Computed values

| Compound | System | Theory | Remark | Result |
|---|---|---|---|---|
| oxidation of the Si–H bond in the silicon cluster model Si(SiH3)F2–H by aqueous H2O2 | 3 extra explicit H2O, [etchant] = 1 M, multistep oxidation pathway | ωB97M-V/C-PCM//B3LYP-D4 | this method missed its lab check | G(reactant complex) − G(separated reactants) at 25 °C 23.6 kJ/mol; first transition-state free energy with respect to infinitely separated reactants (silicon–oxygen bond formation and hydrogen transfer, 25 °C) 39.4 kJ/mol; Gibbs free energy of the intermediate (adduct) relative to the separated reactants at 25 °C 40.5 kJ/mol; Gibbs free energy of the product complex relative to the separated reactants at 25 °C -437.4 kJ/mol |
| the aqueous cleavage of the Si-N bond of SiF3-NHSiH3 (a cluster model of silicon nitride) by HF2⁻ with NH4⁺ | 3 further explicit waters, etchant at 1 mol/L, its parts already together, associative path | ωB97M-V/C-PCM//B3LYP-D4 | this method missed its lab check | G(reactant complex) − G(separated reactants) at 25 °C 29.6 kJ/mol; relative free energy ΔG of the adduct IM1 at 25 °C (separated reactants taken as zero) -12.9 kJ/mol; ΔG(TS2, 2 H transfers) vs. separated reactants at 25 °C 18.5 kJ/mol; ΔG of the second intermediate vs. separated reactants (adduct, 25 °C) -3.2 kJ/mol; ΔG(TS3, Si–F formation) vs. separated reactants at 25 °C 3.3 kJ/mol; Gibbs free energy of the third intermediate (adduct) relative to the separated reactants at 25 °C -77.8 kJ/mol |
| aqueous cleavage of the B-O bond of B(OH)2-OSi(OH)3 (a cluster model of borosilicate glass) by water (helped by acetic acid) | microsolvated by 3 extra waters, 1 mol/L etchant, associative route | r2SCAN-D4/SMD//B3LYP-D4 | this method missed its lab check | G(reactant complex) − G(separated reactants) at 25 °C -0.1 kJ/mol; G(TS1) − G(separated reactants) for B–O formation at 25 °C 36.4 kJ/mol; relative free energy ΔG of the adduct IM1 at 25 °C (separated reactants taken as zero) 19.3 kJ/mol; ΔG of the second intermediate vs. separated reactants (adduct, 25 °C) 37.1 kJ/mol; ΔG(separated reactants → B-O cleavage TS3) at 25 °C 39.3 kJ/mol; Gibbs free energy of the product complex relative to the separated reactants at 25 °C 5.3 kJ/mol |
| aqueous cleavage of the Si-O bond of SiF3-OAs(OH)2 (a cluster model of arsenic-doped oxide) by water | associative reaction in pure water with 3 more waters included explicitly | ωB97M-V/SMD//B3LYP-D4 | this method missed its lab check | G(reactant complex) − G(separated reactants) at 25 °C 17.2 kJ/mol; G(TS1) − G(separated reactants) for Si–O formation at 25 °C 26.0 kJ/mol; relative free energy ΔG of the adduct IM1 at 25 °C (separated reactants taken as zero) 14.2 kJ/mol; ΔG of the second intermediate vs. separated reactants (adduct, 25 °C) 7.7 kJ/mol; Gibbs free energy of the third intermediate (adduct) relative to the separated reactants at 25 °C 22.1 kJ/mol; ΔG‡ of TS4 (Si–O bond scission) measured from the separated reactants at 25 °C 24.8 kJ/mol |
| aqueous Si-N bond scission in Si(NH2)3-N(SiH3)2 (a cluster representing silicon nitride) by HF in the presence of H3O⁺ | 3 additional explicit water molecules, 1 M preassociated etchant, associative pathway | ωB97M-V/SMD//B3LYP-D4 | this method missed its lab check | G(reactant complex) − G(separated reactants) at 25 °C -22.5 kJ/mol; G(TS1) − G(separated reactants) for Si–O formation at 25 °C -21.7 kJ/mol; relative free energy ΔG of the adduct IM1 at 25 °C (separated reactants taken as zero) -39.2 kJ/mol; ΔG of the second intermediate vs. separated reactants (adduct, 25 °C) -89.8 kJ/mol; Gibbs free energy of the third intermediate (adduct) relative to the separated reactants at 25 °C -83.8 kJ/mol; Gibbs energy change from the isolated reactants to the fourth transition state (silicon–fluorine bond formation) at 25 °C -59.0 kJ/mol |
| aqueous cleavage of the Si-Si bond of SiF-Si across the dimer of a nine-atom cage cut from Si(100) and capped with H (a cluster model of silicon) by F⁻ | microsolvated by 3 extra waters, 1 mol/L etchant, associative route | r2SCAN-D4/SMD//B3LYP-D4 | this method missed its lab check | G(reactant complex) − G(separated reactants) at 25 °C 31.7 kJ/mol; relative free energy ΔG of the adduct IM1 at 25 °C (separated reactants taken as zero) 17.2 kJ/mol; G_rel of intermediate 2 after bond scission and attachment of a new group to the center (25 °C, reference: separated reactants) 30.7 kJ/mol; relative Gibbs energy of IM3 at 25 °C (bond broken, new group bound to the center, separated reactants = 0) 27.8 kJ/mol; Gibbs free energy of the fourth transition state (H transfer) relative to the separated reactants at 25 °C 31.7 kJ/mol; Gibbs free energy of the product complex relative to the separated reactants at 25 °C -84.3 kJ/mol |
| reaction of PO(OH)2-OPO(OH)2 (phosphosilicate glass model cluster) with HF2⁻ in water to break the P–O bond | microsolvated by 3 extra waters, 1 mol/L etchant, associative route | ωB97M-V/C-PCM//B3LYP-D4 | this method missed its lab check | G(reactant complex) − G(separated reactants) at 25 °C -42.9 kJ/mol; first transition-state free energy with respect to infinitely separated reactants (phosphorus–fluorine bond formation and hydrogen transfer, 25 °C) 37.4 kJ/mol; relative free energy ΔG of the adduct IM1 at 25 °C (separated reactants taken as zero) 24.0 kJ/mol; ΔG of the second intermediate vs. separated reactants (adduct, 25 °C) -12.5 kJ/mol; ΔG‡(TS3) relative to separated reactants (P–O scission + 3 H transfers, 25 °C) 11.0 kJ/mol; Gibbs free energy of the product complex relative to the separated reactants at 25 °C -76.2 kJ/mol |
| the aqueous cleavage of the Si-O bond of Si(CH3)-O at a corner of the cage Si4O6, whose other corners bear H (a cluster model of a low-k organosilicate) by H3PO4 | 3 further explicit waters, etchant at 1 mol/L, associative path | r2SCAN-D4/SMD//B3LYP-D4 | this method missed its lab check | G(reactant complex) − G(separated reactants) at 25 °C 27.4 kJ/mol; Gibbs free energy of the intermediate (adduct) relative to the separated reactants at 25 °C 60.6 kJ/mol; Gibbs free energy of TS2 (Si–O bond cleavage with 2 H transfers) relative to the separated reactants at 25 °C 62.4 kJ/mol; Gibbs free energy of the product complex relative to the separated reactants at 25 °C -56.7 kJ/mol |
| Ge–Ge bond rupture on OH⁻ attack in aqueous medium (germanium represented by the cluster GeH(OH)2–GeH3) | microsolvated by 3 extra waters, 1 mol/L etchant, associative route | LC-ωPBE-D3(BJ)/SMD//B3LYP-D4 | this method missed its lab check | G(reactant complex) − G(separated reactants) at 25 °C 22.9 kJ/mol; G(TS1) − G(separated reactants) for Ge–O formation at 25 °C 40.6 kJ/mol; relative free energy ΔG of the adduct IM1 at 25 °C (separated reactants taken as zero) 37.1 kJ/mol; ΔG(separated reactants → TS2) for Ge–Ge bond cleavage at 25 °C 84.4 kJ/mol; G_rel of intermediate 2 after bond scission and attachment of a new group to the center (25 °C, reference: separated reactants) 69.6 kJ/mol; G_rel of the 3rd TS (H transfer, T = 25 °C, zero at separated reactants) 86.5 kJ/mol |
| Ge–Si bond cleavage in GeH(SiH3)(OH)-SiH3 (a cluster model of SiGe) by HF2⁻ in aqueous solution | 3 additional explicit water molecules, 1 M etchant, direct pathway without adduct formation | PBE0-D3(BJ)/SMD//B3LYP-D4 | this method missed its lab check | G(reactant complex) − G(separated reactants) at 25 °C 19.1 kJ/mol; transition-state free energy relative to infinitely separated reactants at 25 °C (Ge–F bond forms as Ge–Si bond breaks, with H transfer) 144.2 kJ/mol; Gibbs free energy of the product complex relative to the separated reactants at 25 °C 14.4 kJ/mol |
| aqueous cleavage of the Si-O bond of Si(OH)3-OC2H5 (a cluster model of deposited SiO2) by acid hydrolysis with H3O⁺ | microsolvated by 3 extra waters, 1 mol/L etchant, associative route | LC-ωPBE-D3(BJ)/SMD//B3LYP-D4 | this method missed its lab check; probably too high, as the hydronium must stay beside the bond | G(reactant complex) − G(separated reactants) at 25 °C 31.0 kJ/mol; first transition-state free energy with respect to infinitely separated reactants (silicon–oxygen bond formation and hydrogen transfer, 25 °C) 71.4 kJ/mol; Gibbs free energy of the intermediate (adduct) relative to the separated reactants at 25 °C 60.3 kJ/mol; Gibbs free energy of TS2 (Si–O bond cleavage with H transfer) relative to the separated reactants at 25 °C 69.4 kJ/mol; Gibbs free energy of the product complex relative to the separated reactants at 25 °C 28.5 kJ/mol |
| oxidation reaction between H2SO5(aq) and the silicon-carbon bond of SiF3-CH3 (cluster representation of a low-permittivity organosilicate) | nonconcerted oxidation, 3 additional explicit H₂O, 1 M preformed etchant complex | LC-ωPBE-D3(BJ)/SMD//B3LYP-D4 | this method missed its lab check | G(reactant complex) − G(separated reactants) at 25 °C 27.8 kJ/mol; Gibbs free energy of the intermediate (adduct) relative to the separated reactants at 25 °C 79.8 kJ/mol; Gibbs energy of the second transition state relative to the separated reactants (C-O forms, Si-C breaks, O-O breaks and H transfer, 25 °C) 176.6 kJ/mol; Gibbs free energy of the product complex relative to the separated reactants at 25 °C -300.7 kJ/mol |
| aqueous cleavage of the Sn-O bond of Sn(OH)3-OZn(OH)(H2O)2 (a cluster model of an oxide of In, Ga, Zn or Sn, such as IGZO or ITO) by oxalic acid | 3 further explicit waters, etchant at 1 mol/L | LC-ωPBE-D3(BJ)/SMD//B3LYP-D4 | this method missed its lab check; includes the metal's uptake of water; the metal may hold too few waters; forms with a further bridge, which can be much lower, were left out | G(reactant complex) − G(separated reactants) at 25 °C -64.5 kJ/mol; Gibbs free energy of the product complex relative to the separated reactants at 25 °C -134.7 kJ/mol |
| aqueous-phase reaction of H2O with Si(SiH3)2(OH)-SiH3 (Si cluster model) that breaks the Si-Si bond | associative reaction in pure water with 3 more waters included explicitly | DLPNO-CCSD(T)/CBS//B3LYP-D4 plus ωB97M-V/SMD solvation | this method missed its lab check | G(reactant complex) − G(separated reactants) at 25 °C 14.5 kJ/mol; G(TS1) − ΣG(isolated reactants) at 25 °C (Si–O bond formation and 2 H transfers) 110.8 kJ/mol; Gibbs free energy of the intermediate (adduct) relative to the separated reactants at 25 °C 110.3 kJ/mol; TS2 free energy relative to the sum of the isolated reactants (Si-Si breaking, transfer of 2 H, T = 25 °C) 119.2 kJ/mol; Gibbs free energy of the product complex relative to the separated reactants at 25 °C -69.9 kJ/mol |
| Si-Si scission by F⁻(aq) (Si model cluster: SiH2(SiH3)-SiH3) | microsolvated by 3 extra waters, 1 mol/L etchant, associative route | LC-ωPBE-D3(BJ)/SMD//B3LYP-D4 | this method missed its lab check | G(reactant complex) − G(separated reactants) at 25 °C 35.9 kJ/mol; G(TS1) − G(separated reactants) for Si–F formation at 25 °C 75.4 kJ/mol; relative free energy ΔG of the adduct IM1 at 25 °C (separated reactants taken as zero) 70.2 kJ/mol; G_rel of intermediate 2 after bond scission and attachment of a new group to the center (25 °C, reference: separated reactants) 118.5 kJ/mol; ΔG(TS3) vs. separated reactants (Si–O formation, H transfer, 25 °C) 118.2 kJ/mol; Gibbs free energy of the product complex relative to the separated reactants at 25 °C -15.9 kJ/mol |
| breaking of the Y-O bond in a cluster model of Y2O3, YCl2(H2O)-OY(OH)2(H2O), on reaction with HCl in the aqueous phase | 3 additional explicit water molecules, 1 M preassociated etchant, incoming ligand binds to the metal first | PBE0-D3(BJ)/SMD//B3LYP-D4 | this method missed its lab check; includes the metal's uptake of water; the metal may hold too few waters; forms with a further bridge, which can be much lower, were left out | G(reactant complex) − G(separated reactants) at 25 °C -127.4 kJ/mol; G(TS1) − G(separated reactants) for Y–Cl formation at 25 °C -104.8 kJ/mol; relative free energy ΔG of IM1 at 25 °C (bond still intact, new ligand other than water at the metal centre, separated reactants taken as zero) -126.7 kJ/mol; ΔG(TS2, 2 H transfers) vs. separated reactants at 25 °C -83.2 kJ/mol; G(INT2) − G(separated reactants) at 25 °C (bond intact, new non-aqua ligand on the metal) -78.1 kJ/mol; ΔG(separated reactants → Y-O cleavage TS3) at 25 °C -73.1 kJ/mol |
| aqueous cleavage of the Si-C bond of Si(OH)3-C2H5 (a cluster model of a low-k film, as made or after a plasma) by OH⁻ | microsolvated by 3 extra waters, 1 mol/L etchant, associative route | r2SCAN-D4/SMD//B3LYP-D4 | this method missed its lab check | G(reactant complex) − G(separated reactants) at 25 °C -8.2 kJ/mol; G(TS1) − G(separated reactants) for Si–O formation at 25 °C 48.7 kJ/mol; Gibbs free energy of the intermediate (adduct) relative to the separated reactants at 25 °C 38.8 kJ/mol; ΔG(isolated reactants → transition state 2) for Si–C cleavage accompanied by H transfer at 25 °C 126.5 kJ/mol; Gibbs free energy of the product complex relative to the separated reactants at 25 °C -106.9 kJ/mol |
| the aqueous oxidation of the Ge-Si bond of Ge(SiH3)(OH)2-SiH3 (a cluster model of SiGe) by H2O2 | 2 further explicit waters, etchant at 1 mol/L, multistep oxidation | ωB97M-V/SMD//B3LYP-D4 | this method missed its lab check | G(reactant complex) − G(separated reactants) at 25 °C 15.8 kJ/mol; relative Gibbs free energy of Int1 (bond unbroken, 25 °C, separated reactants = 0) 82.7 kJ/mol; Gibbs energy of the second intermediate relative to the separated reactants (with the bond whole, 25 °C) 66.4 kJ/mol; Gibbs energy of the third transition state relative to the separated reactants (Ge-O forms, Ge-Si breaks, O-O breaks and 3 H transfers, 25 °C) 86.2 kJ/mol; Gibbs free energy of the product complex relative to the separated reactants at 25 °C -443.5 kJ/mol |
| NH4⁺-assisted cleavage by F⁻ of the Si–O bond in a Si(OSiH3)3-OH cluster representing SiO2 in water | 3 additional explicit water molecules, 1 M preassociated etchant, associative pathway | ωB97M-V/SMD//B3LYP-D4 | this method missed its lab check | G(reactant complex) − G(separated reactants) at 25 °C 16.2 kJ/mol; G(TS1) − G(separated reactants) for Si–F formation at 25 °C 40.7 kJ/mol; relative free energy ΔG of the adduct IM1 at 25 °C (separated reactants taken as zero) 21.7 kJ/mol; ΔG of the second intermediate vs. separated reactants (adduct, 25 °C) 47.9 kJ/mol; ΔG(separated reactants → Si-O cleavage TS3) at 25 °C 65.1 kJ/mol; Gibbs free energy of the product complex relative to the separated reactants at 25 °C 24.0 kJ/mol |
| the aqueous cleavage of the Si-O bond of Si(OH)F2-OH by HF | 3 further explicit waters, etchant at 1 mol/L, associative path | LC-ωPBE-D3(BJ)/SMD//B3LYP-D4 | this method missed its lab check | G(reactant complex) − G(separated reactants) at 25 °C 16.0 kJ/mol; first transition-state free energy with respect to infinitely separated reactants (silicon–fluorine bond formation and hydrogen transfer, 25 °C) 34.7 kJ/mol; relative free energy ΔG of the adduct IM1 at 25 °C (separated reactants taken as zero) 12.9 kJ/mol; relative free energy of the second transition structure (H transfer) at 25 °C, with the sum of the isolated reactants set to zero 11.3 kJ/mol; ΔG of the second intermediate vs. separated reactants (adduct, 25 °C) 10.5 kJ/mol; Gibbs free energy of the product complex relative to the separated reactants at 25 °C 6.9 kJ/mol |
| aqueous cleavage of the Hf-N bond of Hf(NH2)3-NHHf(NH2)3 (a cluster model of a nitrogen-rich nitride of Hf) by F⁻ | plus 3 explicit H2O, etchant conc. 1 M, route beginning with attachment of the incoming group to the metal | ωB97M-V/SMD//B3LYP-D4 | this method missed its lab check; includes the metal's uptake of water; the metal may hold too few waters; forms with a further bridge, which can be much lower, were left out | G(reactant complex) − G(separated reactants) at 25 °C -250.1 kJ/mol; G(TS1) − G(separated reactants) for Hf–F formation at 25 °C -226.2 kJ/mol; G(intermediate) − G(separated reactants) at 25 °C (bond intact, new non-aqua ligand on the metal) -291.3 kJ/mol; Gibbs free energy change ΔG on going from the separated reactants to the second TS (Hf–N scission) at 25 °C -256.2 kJ/mol; Gibbs free energy of the product complex relative to the separated reactants at 25 °C -283.3 kJ/mol |
| Ge–H bond oxidation in Ge(OH)3-H by aqueous peracetic acid (PAA) | 3 extra explicit H2O, [etchant] = 1 M, multistep oxidation pathway | r2SCAN-D4/SMD//B3LYP-D4 | this method missed its lab check | G(reactant complex) − G(separated reactants) at 25 °C 14.9 kJ/mol; G(TS1) − ΣG(isolated reactants) at 25 °C (Ge–O bond formation and 2 H transfers) 45.6 kJ/mol; Gibbs free energy of the intermediate (adduct) relative to the separated reactants at 25 °C 30.2 kJ/mol; ΔG‡ of TS2 measured from the separated reactants at 25 °C (H–O formation with Ge–H and O–O scission) 74.7 kJ/mol; Gibbs free energy of the product complex relative to the separated reactants at 25 °C -362.0 kJ/mol |
| the aqueous cleavage of the Si-N bond of Si(NHSiH3)F2-NHSiH3 (a cluster model of silicon nitride) by HF | 3 further explicit waters, etchant at 1 mol/L, associative path | ωB97M-V/C-PCM//B3LYP-D4 | this method missed its lab check | G(reactant complex) − G(separated reactants) at 25 °C 35.7 kJ/mol; G(TS1) − ΣG(isolated reactants) at 25 °C (Si–F bond formation and 2 H transfers) 48.0 kJ/mol; relative free energy ΔG of the adduct IM1 at 25 °C (separated reactants taken as zero) 29.1 kJ/mol; ΔG of the second intermediate vs. separated reactants (adduct, 25 °C) -11.5 kJ/mol; Gibbs free energy of the product complex relative to the separated reactants at 25 °C -39.4 kJ/mol |
| oxidation of the Si–Ge bond in Si(OSiH3)2(GeH3)-GeH3 (a cluster model of native-oxide-covered SiGe) by aqueous peracetic acid | 3 extra explicit H2O, [etchant] = 1 M, multistep oxidation pathway | ωB97M-V/C-PCM//B3LYP-D4 | this method missed its lab check | G(reactant complex) − G(separated reactants) at 25 °C 34.2 kJ/mol; Gibbs free energy of the intermediate (adduct) relative to the separated reactants at 25 °C 83.5 kJ/mol; Gibbs energy of the second transition state relative to the separated reactants (Ge-O forms, Si-Ge breaks, O-O breaks and 2 H transfers, 25 °C) 95.6 kJ/mol; Gibbs free energy of the product complex relative to the separated reactants at 25 °C -440.8 kJ/mol |
| aqueous reaction Si(NH2)3-OSiH3 + H2O (Si-O bond cleavage, silicon oxynitride cluster model) | associative reaction in pure water with 3 more waters included explicitly | ωB97M-V/C-PCM//B3LYP-D4 | this method missed its lab check | G(reactant complex) − G(separated reactants) at 25 °C 20.9 kJ/mol; first transition-state free energy with respect to infinitely separated reactants (silicon–oxygen bond formation and hydrogen transfer, 25 °C) 80.9 kJ/mol; relative free energy ΔG of the adduct IM1 at 25 °C (separated reactants taken as zero) 78.3 kJ/mol; ΔG of the second intermediate vs. separated reactants (adduct, 25 °C) -2.4 kJ/mol; G_rel of the 3rd TS (H transfer, T = 25 °C, zero at separated reactants) 28.0 kJ/mol; Gibbs free energy of the third intermediate (adduct) relative to the separated reactants at 25 °C 3.2 kJ/mol |
| aqueous oxidation of the Si-Si bond of SiH-Si across the dimer of a nine-atom cage cut from Si(100) and capped with H (a cluster model of silicon) by peracetic acid | 3 additional explicit water molecules, 1 M etchant, single-step oxidation | LC-ωPBE-D3(BJ)/SMD//B3LYP-D4 | this method missed its lab check | G(reactant complex) − G(separated reactants) at 25 °C 20.8 kJ/mol; Gibbs energy of the transition state relative to the separated reactants (2 Si-O bonds form, Si-Si breaks, O-O breaks and 4 H transfers, 25 °C) 129.5 kJ/mol; Gibbs free energy of the product complex relative to the separated reactants at 25 °C -451.0 kJ/mol |
| Sn-O hydrolysis step in acidic wet etching of SnO2 (modeled by the Sn(OH)3-OSn(OH)3 cluster) with aqueous H3O⁺ | with 2 extra water molecules treated explicitly, 1 mol L⁻¹ etchant, via hydrolysis | PBE0-D3(BJ)/SMD//B3LYP-D4 | this method missed its lab check; includes the metal's uptake of water; the metal may hold too few waters; forms with a further bridge, which can be much lower, were left out | G(reactant complex) − G(separated reactants) at 25 °C -67.5 kJ/mol; free energy barrier to Sn–O bond breaking measured from the isolated reactants at 25 °C -16.9 kJ/mol; Gibbs free energy of the product complex relative to the separated reactants at 25 °C -30.6 kJ/mol |
| the aqueous cleavage of the Ge-O bond of Ge(GeH3)3-OH (a cluster model of germanium) by HF with H3O⁺ | 3 further explicit waters, etchant at 1 mol/L, its parts already together, associative path | ωB97M-V/SMD//B3LYP-D4 | this method missed its lab check | G(reactant complex) − G(separated reactants) at 25 °C 2.2 kJ/mol; first transition-state free energy with respect to infinitely separated reactants (germanium–fluorine bond formation and hydrogen transfer, 25 °C) 10.1 kJ/mol; Gibbs free energy of the intermediate (adduct) relative to the separated reactants at 25 °C 3.9 kJ/mol; Gibbs free energy of TS2 (Ge–O bond cleavage with H transfer) relative to the separated reactants at 25 °C 4.3 kJ/mol; Gibbs free energy of the product complex relative to the separated reactants at 25 °C -8.9 kJ/mol |
| B–F bond cleavage in [B(OH)2F-F]⁻ by OH⁻ in aqueous solution | dissociative reaction path, 1 M etchant, 3 added explicit waters | PBE0-D3(BJ)/SMD//B3LYP-D4 | this method missed its lab check; continuum solvation is poor at so high a charge | G(reactant complex) − G(separated reactants) at 25 °C 30.7 kJ/mol; Gibbs energy of the first transition state relative to the separated reactants (B-F breaks, 25 °C) 66.2 kJ/mol; ΔG(intermediate) vs. separated reactants (bond broken, site left vacant, 25 °C) 32.3 kJ/mol; Gibbs free energy ΔG at 25 °C of the second transition state, in which the B–O bond forms and hydrogen is transferred, referenced to infinitely separated reactants 75.1 kJ/mol; Gibbs free energy of the product complex relative to the separated reactants at 25 °C 1.5 kJ/mol |
| breaking of the Y-O bond in a cluster model of Y2O3, YCl2(H2O)-OY(OH)2(H2O), on reaction with H3PO4 in the aqueous phase | plus 3 explicit H2O, etchant conc. 1 M, route beginning with attachment of the incoming group to the metal | PBE0-D3(BJ)/SMD//B3LYP-D4 | this method missed its lab check; includes the metal's uptake of water; the metal may hold too few waters; forms with a further bridge, which can be much lower, were left out | G(reactant complex) − G(separated reactants) at 25 °C -125.1 kJ/mol; G(TS1) − G(separated reactants) for Y–O formation at 25 °C -115.2 kJ/mol; relative free energy ΔG of IM1 at 25 °C (bond still intact, new ligand other than water at the metal centre, separated reactants taken as zero) -165.6 kJ/mol; relative free energy of the second transition structure (H transfer) at 25 °C, with the sum of the isolated reactants set to zero -128.7 kJ/mol; G(INT2) − G(separated reactants) at 25 °C (bond intact, new non-aqua ligand on the metal) -130.8 kJ/mol; ΔG(separated reactants → Y-O cleavage TS3) at 25 °C -123.8 kJ/mol |
| Si–O bond cleavage in SiF3-OSi(OH)3 (a cluster model of SiO2) by HF2⁻ in aqueous solution | microsolvated by 3 extra waters, 1 mol/L etchant, associative route | DLPNO-CCSD(T)/CBS//B3LYP-D4 plus ωB97M-V/SMD solvation | this method missed its lab check | G(reactant complex) − G(separated reactants) at 25 °C 7.6 kJ/mol; first transition-state free energy with respect to infinitely separated reactants (silicon–fluorine bond formation and hydrogen transfer, 25 °C) 14.1 kJ/mol; relative free energy ΔG of the adduct IM1 at 25 °C (separated reactants taken as zero) -28.2 kJ/mol; Gibbs free energy ΔG at 25 °C of the second transition state, in which the Si–F bond forms and hydrogen is transferred, referenced to infinitely separated reactants -0.8 kJ/mol; ΔG of the second intermediate vs. separated reactants (adduct, 25 °C) -17.0 kJ/mol; Gibbs free energy of the third intermediate (adduct) relative to the separated reactants at 25 °C -38.7 kJ/mol |
| reaction SiF3-OSiH3 + HF + HCl (aq, Si-O cleavage, SiO2 cluster model) | 3 additional explicit water molecules, 1 M preassociated etchant, associative pathway | DLPNO-CCSD(T)/CBS//B3LYP-D4 plus ωB97M-V/SMD solvation | this method missed its lab check | G(reactant complex) − G(separated reactants) at 25 °C 27.4 kJ/mol; first transition-state free energy with respect to infinitely separated reactants (silicon–fluorine bond formation and hydrogen transfer, 25 °C) 42.4 kJ/mol; relative free energy ΔG of the adduct IM1 at 25 °C (separated reactants taken as zero) 24.8 kJ/mol; ΔG of the second intermediate vs. separated reactants (adduct, 25 °C) 35.0 kJ/mol; Gibbs free energy of the third intermediate (adduct) relative to the separated reactants at 25 °C 23.1 kJ/mol; G_rel of TS4 (Si-O scission, H transfer, T = 25 °C, isolated reactants as zero) 44.2 kJ/mol |